Computed values

## EuGeN2 (P3m1, no. 156), on the lattice of EuSiN2
PBEsol results
⟨d_NN⟩: 1.926 Å
average first-shell bond length around the Ge site: 1.770 Å

## MnP-type zirconium monotelluride, +1% uniaxial strain along [100], other dimensions held
PBE results
⟨d_NN⟩: 2.891 Å
shortest Zr–neighbor distance in the first coordination shell: 2.891 Å
longest Zr–neighbour distance in the first coordination sphere: 3.255 Å

## Zr4S2SeTe5 (Pm, no. 6), on the lattice of Mo4S2SeTe5
rev-vdW-DF2 results
⟨d_NN⟩: 2.670 Å
average of the 6 shortest interatomic distances from the Zr site: 2.770 Å

## LuIn2Bi2As (P-6m2, no. 187), on the lattice of ScIn2Bi2As
PBE+D3(BJ) results
⟨d_NN⟩: 2.754 Å
average of the 3 shortest interatomic distances from the Lu site: 2.707 Å

## HfZrTiN3 (Imm2, no. 44), +1.5% biaxial strain in the (001) plane, other dimensions held
PBEsol results
⟨d_NN⟩: 2.208 Å
shortest Zr–neighbor distance in the first coordination shell: 2.250 Å
longest Zr–neighbour distance in the first coordination sphere: 2.292 Å

## Ga4N (Pm-3m, no. 221), on the lattice of Ni4N
PBE results
⟨d_NN⟩: 2.020 Å
average first-shell bond length around the Ga site: 2.380 Å

## boron antimonide (BSb), atomically thin sheet
r²SCAN results
⟨d_NN⟩: 2.148 Å
z_max − z_min of the atomic positions: 0.000 Å
unit-cell parameter a: 3.721 Å
average of the 3 shortest interatomic distances from the Sb site: 2.148 Å

## W3S4Se2, atomically thin sheet, +3% uniaxial strain along a shortest lattice vector, other dimensions held
PBEsol results
⟨d_NN⟩: 2.423 Å
z_max − z_min of the atomic positions: 3.270 Å
shortest W–neighbor distance in the first coordination shell: 2.385 Å
longest W–neighbour distance in the first coordination sphere: 2.536 Å

## Y2InGaO6 (P-6m2, no. 187), on the lattice of Bi2InGaO6
PBE results
⟨d_NN⟩: 2.143 Å
average of the 6 shortest interatomic distances from the Y site: 2.376 Å

## ZrTi3Re8 (P3m1), +2.25% shear strain between [11-20] and [1-100]
r²SCAN results
⟨d_NN⟩: 2.678 Å
shortest Ti–neighbor distance in the first coordination shell: 2.954 Å
longest Ti–neighbour distance in the first coordination sphere: 3.213 Å

## Ti4V3MoN4 (Pmm2, no. 25), +3% biaxial strain in the (010) plane, other dimensions held
PBEsol results
⟨d_NN⟩: 1.998 Å
shortest N–neighbor distance in the first coordination shell: 1.950 Å
longest N–neighbour distance in the first coordination sphere: 2.098 Å

## HfSSe, atomically thin sheet
PBE results
⟨d_NN⟩: 2.598 Å
z_max − z_min of the atomic positions: 3.238 Å
unit-cell parameter a: 3.710 Å
b lattice parameter: 6.421 Å
average of the 6 shortest interatomic distances from the Hf site: 2.622 Å

## MgZnNF (P-6m2, no. 187), -3% biaxial strain in the (0001) plane, other dimensions held
PBEsol results
⟨d_NN⟩: 1.966 Å
shortest Zn–neighbor distance in the first coordination shell: 1.966 Å
longest Zn–neighbour distance in the first coordination sphere: 2.230 Å

## In4SbAs3 (P-43m, no. 215), +2.25% shear strain between [110] and [001]
PBEsol results
⟨d_NN⟩: 2.666 Å
shortest In–neighbor distance in the first coordination shell: 2.650 Å
longest In–neighbour distance in the first coordination sphere: 2.782 Å

## InGa2P3 (P3m1, no. 156), on the lattice of InGa2As3
PBE results
⟨d_NN⟩: 2.509 Å
average of the 4 shortest interatomic distances from the P site: 2.557 Å

## YSc2Al2N5 (R3m, no. 160), on the lattice of YSc2Ga2N5
r²SCAN results
⟨d_NN⟩: 2.221 Å
average of the 6 shortest interatomic distances from the Al site: 2.167 Å

## Na2KS3 (Amm2, no. 38), +2.25% uniaxial strain along [100], other dimensions held
PBE results
⟨d_NN⟩: 2.568 Å
shortest S–neighbor distance in the first coordination shell: 2.142 Å
longest S–neighbour distance in the first coordination sphere: 2.155 Å

## Nd2BiO2 (I4/mmm, no. 139), +2% biaxial strain in the (001) plane, other dimensions held
PBEsol results
⟨d_NN⟩: 2.566 Å
shortest Nd–neighbor distance in the first coordination shell: 2.297 Å
longest Nd–neighbour distance in the first coordination sphere: 2.297 Å

## VSnSe4 (P-3m1, no. 164), +2.4% shear strain between [1-100] and [0001]
PBE+D3(BJ) results
⟨d_NN⟩: 2.611 Å
shortest Se–neighbor distance in the first coordination shell: 2.543 Å
longest Se–neighbour distance in the first coordination sphere: 2.691 Å

## CdZn3S4 (Pm, no. 6), on the lattice of CdZn3Se4
PBEsol results
⟨d_NN⟩: 2.451 Å
average of the 4 shortest interatomic distances from the S site: 2.489 Å

## AuAg9InSn (P4mm), +2% uniaxial strain along [001], other dimensions held
r²SCAN results
⟨d_NN⟩: 2.945 Å
shortest Sn–neighbor distance in the first coordination shell: 2.981 Å
longest Sn–neighbour distance in the first coordination sphere: 3.021 Å

## GeSi4C5 (I-4m2, no. 119), on the lattice of PbSi4C5
PBEsol results
⟨d_NN⟩: 1.954 Å
average of the 4 shortest interatomic distances from the Ge site: 2.014 Å

## HfIr2 (Fd-3m, no. 227), on the lattice of HfCo2
PBEsol results
⟨d_NN⟩: 2.533 Å
average of the 6 shortest interatomic distances from the Ir site: 2.395 Å

## NbTi3C2Si2 (Pmm2, no. 25), +1% biaxial strain in the (010) plane, other dimensions held
PBEsol results
⟨d_NN⟩: 2.276 Å
longest Si–neighbour distance in the first coordination sphere: 3.008 Å

## Mg2Cd3STe4 (Cm), -2.4% uniaxial strain along [010], other dimensions held
PBE results
⟨d_NN⟩: 2.695 Å
shortest Cd–neighbor distance in the first coordination shell: 2.587 Å
longest Cd–neighbour distance in the first coordination sphere: 2.850 Å

## GaAlAsSb (R3m, no. 160), +1.5% uniaxial strain along [0001], other dimensions held
PBEsol results
⟨d_NN⟩: 2.529 Å
shortest As–neighbor distance in the first coordination shell: 2.493 Å
longest As–neighbour distance in the first coordination sphere: 2.528 Å

## BST 50/50 (BaSrTi2O6) (P4/mmm, no. 123), -2.4% uniaxial strain along [110], other dimensions held
PBEsol results
⟨d_NN⟩: 2.100 Å
shortest O–neighbor distance in the first coordination shell: 1.928 Å
longest O–neighbour distance in the first coordination sphere: 2.006 Å

## TaS2, sheet, +1.6% biaxial strain in its plane
PBEsol results
⟨d_NN⟩: 2.472 Å
z_max − z_min of the atomic positions: 3.080 Å
shortest Ta–neighbor distance in the first coordination shell: 2.472 Å
longest Ta–neighbour distance in the first coordination sphere: 2.472 Å

## W2SSe3 (P3m1, no. 156), +1% uniaxial strain along [1-100], other dimensions held
PBE+D3(BJ) results
⟨d_NN⟩: 2.494 Å
shortest W–neighbor distance in the first coordination shell: 2.420 Å
longest W–neighbour distance in the first coordination sphere: 2.543 Å

## Co2Ir (I4/mmm), on the lattice of Co2Cu
PBE results
⟨d_NN⟩: 2.453 Å
average of the 12 shortest interatomic distances from the Ir site: 2.552 Å

## C15 YIr2, +1% biaxial strain in the (001) plane, other dimensions held
PBEsol results
⟨d_NN⟩: 2.812 Å
shortest Ir–neighbor distance in the first coordination shell: 2.662 Å
longest Ir–neighbour distance in the first coordination sphere: 2.676 Å

## LaCrGe3 (P63/mmc), +3% uniaxial strain along [11-20], other dimensions held
PBE results
⟨d_NN⟩: 2.654 Å
shortest Cr–neighbor distance in the first coordination shell: 2.519 Å
longest Cr–neighbour distance in the first coordination sphere: 2.546 Å